Calculated properties

Al1 C1 Gd1 O1 (space group #166) by r²SCAN -> average Bader charge of Gd 1.92 e, average Bader charge of Al 2.33 e, average Bader charge of C -2.70 e, average Bader charge of O -1.55 e
Ge2 Ir2 Nb1 V1 (space group #6) by r²SCAN -> energy separation between the two highest valence bands 0.01 eV
K2 Na1 Se4 U1 (space group #10) by r2SCAN+rVV10 -> distance to the convex hull 17 meV per atom, energy of cohesion 3.94 eV atom⁻¹, crystallographic density D_x 4.69 g cm⁻³, E_form (SOC) -1.473 eV atom⁻¹
Mo1 Si1 (space group #63) by r²SCAN -> CIELAB lightness L* 76, a* value -4, b* (CIELAB color) 6, metric chroma C*_ab 7
Mn1 Rh2 Sc1 (space group #225) by r²SCAN -> CIELAB lightness L* 78, a* value 5, b* (CIELAB color) 7, metric chroma C*_ab 9
C15H12N2O2 (space group #9) by r2SCAN+rVV10 -> mean C Bader volume 10.2 Å³, mean H Bader volume 6.1 Å³, mean O Bader volume 15.2 Å³, mean N Bader volume 19.4 Å³
TiV4Cr (space group P4/mmm) by r²SCAN -> ΔE_f 0.0 eV atom⁻¹
Hf1 N2 Zr1 (space group #166) by r²SCAN -> ΔE_f -1.9 eV atom⁻¹
C14H19N (space group #2) by r2SCAN+rVV10 -> a-axis electron effective mass 2.0 m0, effective mass of electrons (17° from the normal to the a–c plane) 22 m0, electron effective mass at 19° from the c axis 34 m0
Br2 S7 Te1 (space group #62) by r2SCAN+rVV10 -> mean Te Bader volume 25.6 Å³, mean S Bader volume 25.8 Å³, mean Br Bader volume 34.7 Å³
EuAl2AmO6 (space group Imm2) by r²SCAN -> ΔE_f -3.3 eV atom⁻¹
As1 In1 N2 Ti4 (space group #187) by r²SCAN -> plasma energy 2.82 eV, root-mean-square Fermi velocity 2.98 ×10⁵ m/s, electrical resistivity times electron MFP 21.5 ×10⁻¹⁶ Ω m², minimum plasma frequency 2.76 eV, largest principal value of ω_p 2.84 eV, best-axis ρλ 19.9 ×10⁻¹⁶ Ω m²
Y2Pt3AlSi4 (space group P-4m2) by r²SCAN -> compression modulus 151 GPa
Pb2MgTeO6 (space group R-3) by r2SCAN shifted to the HSE06 gap + SOC -> static refractive index n(0) 2.26, high-frequency relative permittivity 5.10, 589 nm refractive index 2.34, zero-frequency electronic birefringence Δn(0) 0.000, birefringence Δn at 589 nm 0.001, Abbe no. 21
Ca2 In3 Sn1 (space group #25) by r²SCAN -> interband contribution to ε_2 at 0.5 eV 71, interband contribution to ε_2 at 0.75 eV 33, interband contribution to ε_2 at 1 eV 31, interband contribution to ε_2 at 1.25 eV 35, interband contribution to ε_2 at 1.5 eV 29, interband contribution to ε_2 at 2 eV 15
Pd5 V4 (space group #139) by r²SCAN -> V_zz at the V nucleus 1.35 ×10²¹ V/m², quadrupole asymmetry parameter for vanadium 0.04, magnitude of C_Q(V) 1.70 MHz, highest nuclear quadrupole resonance frequency of vanadium 0.365 MHz
F6 K4 Pb1 (space group #167) by r²SCAN -> V_zz at the Pb nucleus -3.15 ×10²¹ V/m², quadrupole asymmetry parameter for lead 0.00, V_zz at the F nucleus 1.76 ×10²¹ V/m², quadrupole asymmetry parameter for fluorine 0.44
Cu1 Lu1 Sr1 Te3 (space group #63) by r2SCAN+rVV10 -> m_e* 0.48 m0
Bi6 Ca8 Sr1 (space group #148) by r2SCAN+rVV10 -> compression modulus 31 GPa
Ga2 Y6 Zn1 (space group #71) by r²SCAN -> σ_abs/V for a small spherical nanoparticle in water at λ = 400–700 nm 22 μm²/μm³, σ_abs/V for a small spherical nanoparticle in water at λ = 700–1350 nm 5.9 μm²/μm³
Ga1 Ir6 Ru1 (space group #123) by r²SCAN -> average imaginary part of the interband relative permittivity (800–2500 nm) 75
Cu9 Ni3 Sr1 (space group #12) by r²SCAN -> hyperbolic window width 0.00 eV, average imaginary part of the interband relative permittivity (800–2500 nm) 42
B4 Re1 Y1 (space group #55) by r²SCAN -> interband contribution to ε_2 at 3 eV 13, interband contribution to ε_2 at 5 eV 12
Mg8In (space group I4/mmm) by r²SCAN -> real part of the relative permittivity at 633 nm -33, imaginary permittivity ε″ at 633 nm 13